Relaxed structures from a DFT study of Ru(C2H5)Cl3 adsorbed on Al/Ru-terminated RuAl(110)

They can include metastable forms and reference structures, such as a clean host or a free molecule. Learned potentials proposed many of the starting structures, and made any amorphous part.

A slab (Al32C2Cl3H5Ru33), relaxed in rev-vdW-DF2 with the first 32 atoms held:
75
Lattice="10.3674 0 0 -3.4558 9.7744 0 0 0 25" pbc="T T F"
Ru 0.864 1.222 6
Al 3.456 1.222 6
Ru 6.048 1.222 6
Al 8.639 1.222 6
Al 0 3.665 6
Ru 2.592 3.665 6
Al 5.184 3.665 6
Ru 7.776 3.665 6
Ru -0.864 6.109 6
Al 1.728 6.109 6
Ru 4.32 6.109 6
Al 6.912 6.109 6
Al -1.728 8.553 6
Ru 0.864 8.553 6
Al 3.456 8.553 6
Ru 6.048 8.553 6
Al 0 0 8.116
Ru 2.592 0 8.116
Al 5.184 0 8.116
Ru 7.776 0 8.116
Ru -0.864 2.444 8.116
Al 1.728 2.444 8.116
Ru 4.32 2.444 8.116
Al 6.912 2.444 8.116
Al -1.728 4.887 8.116
Ru 0.864 4.887 8.116
Al 3.456 4.887 8.116
Ru 6.048 4.887 8.116
Ru -2.592 7.331 8.116
Al 0 7.331 8.116
Ru 2.592 7.331 8.116
Al 5.184 7.331 8.116
Al 3.45 1.205 10.243
Ru 6.052 1.222 10.224
Ru 0.878 1.257 10.181
Al -0.009 3.678 10.248
Ru 2.603 3.667 10.192
Al 5.196 3.667 10.21
Ru 7.79 3.657 10.229
Ru -0.882 6.126 10.224
Al 1.714 6.103 10.194
Ru 4.308 6.104 10.193
Al 6.919 6.11 10.244
Ru 6.021 8.518 10.17
Ru 0.859 8.554 10.227
Al 3.449 8.57 10.234
Al 8.623 1.226 10.261
Al -1.725 8.563 10.264
Al 6.892 9.764 12.028
Ru 4.364 2.447 12.293
Al 6.965 2.413 12.331
Al 1.778 2.485 12.286
Al -1.703 4.886 12.327
Ru 0.904 4.944 12.303
Al 3.492 4.862 12.321
Ru 6.065 4.853 12.298
Ru 2.57 7.28 12.279
Al 5.157 7.281 12.29
Al -0.049 7.369 12.303
Al 1.735 9.754 12.314
Ru -0.799 2.457 12.446
Ru 2.56 0.058 12.526
Ru 7.73 7.336 12.499
Ru 4.314 9.727 12.451
H -0.095 9.713 14.083
Ru -3.064 9.726 14.312
C 2.407 0.116 14.847
Cl -0.074 2.247 14.755
Cl 4.89 9.404 14.771
Cl 7.533 7.441 14.854
H 2.772 2.268 15.118
H -0.874 8.966 15.426
C 2.863 1.319 15.665
H 3.92 1.201 15.965
H 2.267 1.401 16.588

A slab (Al32C2Cl3H5Ru33), relaxed in rev-vdW-DF2 with the first 32 atoms held:
75
Lattice="10.3674 0 0 -3.4558 9.7744 0 0 0 25" pbc="T T F"
Ru 0.864 1.222 6
Al 3.456 1.222 6
Ru 6.048 1.222 6
Al 8.639 1.222 6
Al 0 3.665 6
Ru 2.592 3.665 6
Al 5.184 3.665 6
Ru 7.776 3.665 6
Ru -0.864 6.109 6
Al 1.728 6.109 6
Ru 4.32 6.109 6
Al 6.912 6.109 6
Al -1.728 8.553 6
Ru 0.864 8.553 6
Al 3.456 8.553 6
Ru 6.048 8.553 6
Al 0 0 8.116
Ru 2.592 0 8.116
Al 5.184 0 8.116
Ru 7.776 0 8.116
Ru -0.864 2.444 8.116
Al 1.728 2.444 8.116
Ru 4.32 2.444 8.116
Al 6.912 2.444 8.116
Al -1.728 4.887 8.116
Ru 0.864 4.887 8.116
Al 3.456 4.887 8.116
Ru 6.048 4.887 8.116
Ru -2.592 7.331 8.116
Al 0 7.331 8.116
Ru 2.592 7.331 8.116
Al 5.184 7.331 8.116
Ru 0.863 1.21 10.193
Al 3.474 1.222 10.234
Ru 6.046 1.226 10.224
Al 8.637 1.234 10.211
Ru 2.568 3.629 10.17
Al -0.001 3.673 10.244
Ru 7.762 3.676 10.229
Ru -0.842 6.098 10.224
Ru 4.348 6.134 10.181
Al 6.926 6.105 10.248
Al -1.729 8.538 10.195
Ru 0.866 8.549 10.227
Al 3.441 8.542 10.243
Ru 6.045 8.563 10.192
Al 5.193 3.651 10.261
Al 1.736 6.116 10.264
Al 3.452 4.866 12.028
Al 5.161 0.001 12.314
Ru 7.764 0.043 12.293
Al 10.331 0.026 12.321
Al 1.689 2.403 12.29
Ru 9.466 2.449 12.298
Al 6.865 2.484 12.332
Al -1.737 4.911 12.327
Al 0.051 7.298 12.303
Ru -2.552 7.387 12.303
Al 5.205 7.392 12.287
Ru -0.905 9.738 12.279
Ru 6.039 4.953 12.445
Ru 4.277 2.423 12.451
Ru 0.883 4.846 12.499
Ru 2.655 7.32 12.525
H 2.272 8.036 14.081
Ru 3.278 5.243 14.313
Cl 3.781 2.861 14.771
Cl 5.597 5.572 14.754
C 2.758 7.198 14.845
Cl 1.048 4.696 14.854
H 4.666 8.261 15.115
H 1.83 7.053 15.425
C 3.74 8.031 15.662
H 3.276 8.989 15.957
H 4.016 7.5 16.587

A slab (Al32C2Cl3H5Ru33), relaxed in rev-vdW-DF2 with the first 32 atoms held:
75
Lattice="10.3674 0 0 -3.4558 9.7744 0 0 0 25" pbc="T T F"
Ru 0.864 1.222 6
Al 3.456 1.222 6
Ru 6.048 1.222 6
Al 8.639 1.222 6
Al 0 3.665 6
Ru 2.592 3.665 6
Al 5.184 3.665 6
Ru 7.776 3.665 6
Ru -0.864 6.109 6
Al 1.728 6.109 6
Ru 4.32 6.109 6
Al 6.912 6.109 6
Al -1.728 8.553 6
Ru 0.864 8.553 6
Al 3.456 8.553 6
Ru 6.048 8.553 6
Al 0 0 8.116
Ru 2.592 0 8.116
Al 5.184 0 8.116
Ru 7.776 0 8.116
Ru -0.864 2.444 8.116
Al 1.728 2.444 8.116
Ru 4.32 2.444 8.116
Al 6.912 2.444 8.116
Al -1.728 4.887 8.116
Ru 0.864 4.887 8.116
Al 3.456 4.887 8.116
Ru 6.048 4.887 8.116
Ru -2.592 7.331 8.116
Al 0 7.331 8.116
Ru 2.592 7.331 8.116
Al 5.184 7.331 8.116
Ru 0.863 1.201 10.208
Al 3.46 1.208 10.247
Ru 6.052 1.221 10.221
Al 8.649 1.242 10.231
Al -0.021 3.637 10.226
Al 5.181 3.646 10.218
Ru 2.589 3.668 10.226
Ru 7.769 3.666 10.213
Ru -0.855 6.102 10.213
Al 1.738 6.121 10.206
Ru 4.331 6.106 10.183
Al 6.919 6.116 10.209
Al 3.459 8.549 10.209
Al -1.712 8.555 10.244
Ru 0.866 8.556 10.209
Ru 6.052 8.564 10.231
Al 1.692 2.435 12.225
Ru 7.752 0.012 12.291
Ru 4.336 2.443 12.338
Al 6.895 2.461 12.323
Ru 0.818 4.943 12.26
Al 3.444 4.917 12.299
Ru 6.008 4.902 12.286
Al 8.593 4.89 12.307
Al 0.005 7.349 12.312
Ru 2.609 7.324 12.306
Al 5.17 7.337 12.303
Ru 7.773 7.295 12.313
Al 1.741 9.768 12.307
Al 0.014 0.016 12.357
Ru -0.84 9.767 12.436
Ru -0.862 2.47 12.451
Cl 2.807 3.14 14.34
H 7.264 7.569 14.278
Ru 0.979 1.206 14.38
H 5.544 9.567 14.584
Cl -0.709 2.789 14.816
Cl -0.607 9.626 14.813
C 6.554 9.519 15.062
C 6.99 8.08 15.251
H 6.177 7.463 15.671
H -2.486 7.983 15.882
H 9.876 0.215 16.06

A slab (Al32C2Cl3H5Ru33), relaxed in rev-vdW-DF2 with the first 32 atoms held:
75
Lattice="10.3674 0 0 -3.4558 9.7744 0 0 0 25" pbc="T T F"
Ru 0.864 1.222 6
Al 3.456 1.222 6
Ru 6.048 1.222 6
Al 8.639 1.222 6
Al 0 3.665 6
Ru 2.592 3.665 6
Al 5.184 3.665 6
Ru 7.776 3.665 6
Ru -0.864 6.109 6
Al 1.728 6.109 6
Ru 4.32 6.109 6
Al 6.912 6.109 6
Al -1.728 8.553 6
Ru 0.864 8.553 6
Al 3.456 8.553 6
Ru 6.048 8.553 6
Al 0 0 8.116
Ru 2.592 0 8.116
Al 5.184 0 8.116
Ru 7.776 0 8.116
Ru -0.864 2.444 8.116
Al 1.728 2.444 8.116
Ru 4.32 2.444 8.116
Al 6.912 2.444 8.116
Al -1.728 4.887 8.116
Ru 0.864 4.887 8.116
Al 3.456 4.887 8.116
Ru 6.048 4.887 8.116
Ru -2.592 7.331 8.116
Al 0 7.331 8.116
Ru 2.592 7.331 8.116
Al 5.184 7.331 8.116
Ru 0.849 1.224 10.19
Ru 6.04 1.22 10.195
Al 8.622 1.236 10.234
Ru 2.604 3.669 10.19
Al 5.185 3.666 10.223
Ru 7.777 3.674 10.209
Ru -0.868 6.111 10.223
Al 1.708 6.087 10.22
Ru 4.313 6.116 10.207
Al 6.917 6.124 10.226
Ru 0.867 8.546 10.212
Al 3.466 8.559 10.216
Ru 6.053 8.557 10.198
Al 3.448 1.196 10.256
Al -0.018 3.682 10.275
Al -1.707 8.562 10.254
Al 10.349 0.036 12.232
Al 1.704 2.474 12.157
Ru 7.757 0.01 12.332
Al 6.854 2.486 12.264
Al 3.476 4.828 12.332
Ru 6.029 4.924 12.291
Al 8.622 4.898 12.315
Al 0.062 7.306 12.3
Ru 2.638 7.267 12.279
Al 5.212 7.358 12.323
Al 1.782 9.687 12.264
Ru 4.313 2.362 12.362
Ru 9.441 2.382 12.435
Ru 0.851 4.889 12.425
Ru -2.541 7.376 12.363
Ru 2.627 0.002 12.597
H 8.713 2.598 14.116
H 4.922 9.606 14.25
Ru 1.005 1.553 14.303
Cl -2.309 8.865 14.445
Cl 3.534 1.374 14.484
C 9.355 1.788 14.709
Cl 1.192 3.916 14.683
C 8.443 0.627 15.06
H 7.418 0.955 15.3
H 9.506 2.421 15.612
H 8.826 0.058 15.924

A slab (Al32C2Cl3H5Ru33), relaxed in rev-vdW-DF2 with the first 32 atoms held:
75
Lattice="10.3674 0 0 -3.4558 9.7744 0 0 0 25" pbc="T T F"
Ru 0.864 1.222 6
Al 3.456 1.222 6
Ru 6.048 1.222 6
Al 8.639 1.222 6
Al 0 3.665 6
Ru 2.592 3.665 6
Al 5.184 3.665 6
Ru 7.776 3.665 6
Ru -0.864 6.109 6
Al 1.728 6.109 6
Ru 4.32 6.109 6
Al 6.912 6.109 6
Al -1.728 8.553 6
Ru 0.864 8.553 6
Al 3.456 8.553 6
Ru 6.048 8.553 6
Al 0 0 8.116
Ru 2.592 0 8.116
Al 5.184 0 8.116
Ru 7.776 0 8.116
Ru -0.864 2.444 8.116
Al 1.728 2.444 8.116
Ru 4.32 2.444 8.116
Al 6.912 2.444 8.116
Al -1.728 4.887 8.116
Ru 0.864 4.887 8.116
Al 3.456 4.887 8.116
Ru 6.048 4.887 8.116
Ru -2.592 7.331 8.116
Al 0 7.331 8.116
Ru 2.592 7.331 8.116
Al 5.184 7.331 8.116
Ru 0.852 1.186 10.185
Ru 6.042 1.225 10.223
Al 8.646 1.237 10.241
Ru 2.616 3.693 10.177
Al 5.191 3.651 10.237
Ru 7.784 3.661 10.225
Ru -0.846 6.089 10.223
Al 1.722 6.104 10.239
Ru 4.331 6.115 10.194
Al 6.924 6.111 10.192
Al -1.715 8.536 10.242
Ru 0.856 8.559 10.223
Al 3.448 8.554 10.216
Ru 6.041 8.552 10.195
Al 3.474 1.215 10.26
Al 0.001 3.653 10.256
Al 1.739 2.444 12.055
Al 5.146 0.026 12.334
Ru 7.743 0.013 12.292
Al 6.887 2.48 12.312
Al -1.688 4.848 12.306
Al 3.483 4.934 12.289
Ru 6.067 4.949 12.282
Al -0.031 7.332 12.318
Ru 7.732 7.275 12.295
Ru 2.568 7.359 12.293
Al 5.137 7.369 12.327
Al 6.874 9.736 12.298
Ru 4.318 2.484 12.442
Ru -0.906 9.745 12.413
Ru 9.514 2.393 12.541
Ru 0.901 4.886 12.485
H 8.705 2.077 14.059
Ru 1.255 2.627 14.339
Cl 1.656 0.29 14.699
Cl 3.691 2.885 14.755
Cl 1.083 4.91 14.831
C -0.741 2.311 14.855
H 9.625 1.306 15.315
H 8.826 4.296 15.362
C 8.955 3.299 15.804
H 7.959 2.925 16.099
H -0.817 3.41 16.724
